formula; space group; method; total magnetic moment per atom [Bohr magnetons per atom]
Pu3TeBr7; P3m1; r²SCAN+rVV10; 1.36
C₄H₁₀Cl₄O₂W; Cc; r²SCAN+rVV10; 0.10
Ba₂LaCu₄O₈; Cmmm; r2SCAN; 0.00
AcPtPuO₆; P3̄1c; r2SCAN; 0.33
MgNi₁₅Al₄; P4/mmm; r2SCAN; 0.25
Na₂PbNiO₄; P2/m; r²SCAN+U; 0.00
ScMgFe₄; F4̄3m; r2SCAN; 1.49
Rb₂CaNiBr₆; Fm3̄m; r²SCAN+U+rVV10; 0.00
CeAlSi₂; P3̄m1; r2SCAN; 0.00
Th4UO10; R-3m; r²SCAN+U; 0.13
K₃Ag₄F₁₂; Im3̄; r2SCAN; 0.00
C₁₀H₈CoN₆O₄S₂; P1̄; r²SCAN+rVV10; 0.00